{"formula": "monoclinic PbHgMg4Se4Te2", "sg": "No. 8", "case": "+3% biaxial strain in the (010) plane", "xc": "CHGNet 0.3.0 (machine-learned potential)", "ΔE vs. the undeformed cell [meV/atom]": 3.319, "mean in-plane stress (negative in compression) [GPa]": 0.643}
{"formula": "rhombohedral VAuF6", "sg": "No. 148", "xc": "DFT-HSE06", "calculated band gap E_g [eV]": 1.9}